| Compound | System | Method | Remark | Reaction enthalpy at 298 K [eV] |
|---|---|---|---|---|
| reaction Co(acac)2(g) + 1/2 chd(g) → Co(s) + 9/2 C2H4(g) + 4 CO(g) | acac: acetylacetonate, chd: 1,3-cyclohexadiene | ωB97M(2) with measured sublimation enthalpies | the same calculation in ωB97M-V missed its lab check | 5.38 |
| reaction of 4 Ti(CH3)Cl3 with one Al(CH3)3, both gaseous, to give solid TiAl plus 3 TiCl4 and 7 CH3 in the gas phase | - | CCSD(T) with measured sublimation enthalpies and rev-vdW-DF2's formation energy of the solid | - | 11.06 |
| reaction MoH2Cp2(g) + 16 N2H4(g) → Mo(s) + 10 HCN(g) + 22 NH3(g) | - | CCSD(T) with measured sublimation enthalpies | - | -15.93 |
| overall reaction 5 Mo(C6H6)2(g) + 3 SiHCl3(g) + 3 H2(g) ⟶ Mo5Si3(s) + 10 C6H6(g) + 9 HCl(g) | - | CCSD(T) with measured sublimation enthalpies and rev-vdW-DF2's formation energy of the solid | - | -4.93 |
| the reaction Ir(hfac)(CO)2(g) + 9/7 (CH3)3CNH2(g) → Ir(s) + 24/7 C2H2(g) + 9/7 HCN(g) + 4 CO(g) + 1/2 H2(g) + 6 HF(g) | hfac: hexafluoroacetylacetonate | ωB97M-V with measured sublimation enthalpies | this method missed its lab check | 10.29 |
| reaction Cu(hfac)2(g) + SiH(CH3)3(g) → Cu(s) + Si(CH3)3(OC(CF3)(CHC(CF3)(O)))(g) + Hhfac(g) | Hhfac: hexafluoroacetylacetone (enol), hfac: hexafluoroacetylacetonate | ωB97M-V with measured sublimation enthalpies | this method missed its lab check | -1.42 |
| reaction 2 Ni(iPr-dad)2(g) + 3/2 SiHCl3(g) → Ni2Si(s) + 2 iPr-dad(g) + 1/2 SiCl4(g) + 2 CH3CHCH2(g) + 2 CH2CCH2(g) + 4 HCN(g) + 7/2 H2(g) + 5/2 HCl(g) | iPr-dad: 1,4-diisopropyl-1,4-diazabutadiene | ωB97M-V with measured sublimation enthalpies and rev-vdW-DF2's formation energy of the solid | this method missed its lab check | 10.19 |
| reaction 3 Ni(Me-amd)2(g) + SiHCl3(g) → Ni3Si(s) + 6 CH3NCCH2(g) + 6 HCN(g) + 8 H2(g) + 3 HCl(g) | Me-amd: N,N'-dimethylacetamidinate | ωB97M(2) with measured sublimation enthalpies and rev-vdW-DF2's formation energy of the solid | the same calculation in ωB97M-V missed its lab check | 18.12 |
| reaction MoH2Cp2(g) + 2 SiH3CH3(g) → MoSi2(s) + 12/5 CpH(g) + 24/5 H2(g) | - | CCSD(T) with measured sublimation enthalpies and rev-vdW-DF2's formation energy of the solid | - | -0.29 |
| reaction WOF4(g) + 4 SiH3CH3(g) → WSi2(s) + 2 SiF2(g) + CO(g) + 15/2 H2(g) + 3 CH3(g) | - | CCSD(T) with measured sublimation enthalpies and rev-vdW-DF2's formation energy of the solid | - | 5.96 |
| reaction Ti(N(CH3)2)4(g) → Ti(s) + 4 HCN(g) + 2 H2(g) + 4 CH4(g) | - | ωB97M-V with measured sublimation enthalpies | this method missed its lab check | 4.71 |
| reaction Ni(CH2CHCH2)Cp(g) + 4 N2H4(g) → Ni(s) + 8 HCN(g) + 9 H2(g) | - | ωB97M(2) with measured sublimation enthalpies | the same calculation in ωB97M-V missed its lab check | 6.12 |
| reaction Pt(CH3)2(cod)(g) + 10 O2(g) → Pt(s) + 10 CO2(g) + 9 H2(g) | cod: 1,5-cyclooctadiene | ωB97M-V with measured sublimation enthalpies | this method missed its lab check | -41.24 |
| the reaction 1/2 [RhCl(PF3)2]2(g) + 1/3 AlH3(N(CH3)3)(g) → Rh(s) + 1/3 AlCl3(g) + 1/3 N(CH3)3(g) + 2 PF3(g) + 1/2 H2(g) | - | ωB97M-V with measured sublimation enthalpies | this method missed its lab check | -0.36 |
| reaction CoCp(CO)2(g) + 2 Al(C2H5)3(g) → CoAl(s) + AlCp(g) + 4 C2H4(g) + 2 C2H6(g) + 2 CO(g) + H2(g) | - | ωB97M-V with measured sublimation enthalpies and rev-vdW-DF2's formation energy of the solid | this method missed its lab check | 1.33 |
| reaction 5 Al(CH3CH(CH2)CH3)3(g) + Ni(tmeda)Cl2(g) → NiAl3(s) + 2 AlCl(g) + 11 CH3C(CH2)CH3(g) + 6 CH3CCH(g) + C2H2(g) + 2 HCN(g) + 35/2 H2(g) | tmeda: tetramethylethylenediamine | ωB97M(2) with measured sublimation enthalpies and rev-vdW-DF2's formation energy of the solid | the same calculation in ωB97M-V missed its lab check | 28.92 |
| WOCl4(gas) + CO(gas) → W(solid) + CO2(gas) + 2 Cl2(gas) | - | ωB97M(2) with measured sublimation enthalpies | the same calculation in ωB97M-V missed its lab check | 4.54 |
| reaction Ni(iPr-dad)2(g) + 1/2 [AlCl3]2(g) + 3/2 H2(g) → NiAl(s) + 2 iPr-dad(g) + 3 HCl(g) | iPr-dad: 1,4-diisopropyl-1,4-diazabutadiene | ωB97M-V with measured sublimation enthalpies and rev-vdW-DF2's formation energy of the solid | this method missed its lab check | 2.64 |
| reaction Co(CO)3(NO)(g) + 2 SiH3N(CH3)2(g) → CoSi2(s) + HN(CH3)2(g) + HCN(g) + 4 CO(g) + 7/2 H2(g) + NH3(g) | - | ωB97M(2) with measured sublimation enthalpies and rev-vdW-DF2's formation energy of the solid | the same calculation in ωB97M-V missed its lab check | 2.25 |
| reaction TiCpCl3(g) + 7 SiH3Cl(g) → TiSi2(s) + CpH(g) + 5 SiCl2(g) + 10 H2(g) | - | ωB97M-V with measured sublimation enthalpies and rev-vdW-DF2's formation energy of the solid | this method missed its lab check | 6.56 |
| reaction 7 AlH3(N(CH3)3)(g) + 3 [CuI]3(g) → Cu9Al4(s) + 3 AlI3(g) + 7 N(CH3)3(g) + 21/2 H2(g) | - | ωB97M-V with measured sublimation enthalpies and rev-vdW-DF2's formation energy of the solid | this method missed its lab check | -7.27 |
| reaction Ru(PhEt)(chd)(g) + 28 H2O(g) → Ru(s) + 14 CO2(g) + 37 H2(g) | PhEt: ethylbenzene, chd: 1,3-cyclohexadiene | CCSD(T) with measured sublimation enthalpies | - | 11.97 |
| the reaction ScCp2Cl(g) + 5 Al(CH3)3(g) + 1/2 H2(g) → Al3Sc(s) + AlCp(g) + AlCl(g) + CpH(g) + 15 CH3(g) | - | ωB97M(2) with measured sublimation enthalpies and rev-vdW-DF2's formation energy of the solid | the same calculation in ωB97M-V missed its lab check | 29.97 |
| reaction Pt(CH2CHCH2)2(g) + SiH3N(CH3)2(g) → PtSi(s) + 2 CH3CHCH2(g) + CH3NCH2(g) + H2(g) | - | ωB97M-V with measured sublimation enthalpies and rev-vdW-DF2's formation energy of the solid | this method missed its lab check | -2.35 |